Ga3AlO6 (space group R3, #146) by GFN1-xTB (tight binding) → shear modulus (Hill average) 24.24 GPa, Young's modulus (Hill average) 68.70 GPa, elastic constant C11 231.1 GPa, elastic constant C12 126.8 GPa, elastic constant C13 78.67 GPa, elastic constant C33 219.8 GPa
Mo2Se3Te (space group P3m1, #156) by PBE+D3(BJ) → energy of formation -0.57 eV/atom
Na3LiZn2S4 (space group Imm2, #44), under an applied pressure of 10 GPa by LDA → hole mass (harmonic mean over directions) 0.663 m_e
HgMg3S2Se2 (space group P3m1, #156), under biaxial strain of -3% in the (11-20) plane by r2SCAN → volume 24.6 Å³/atom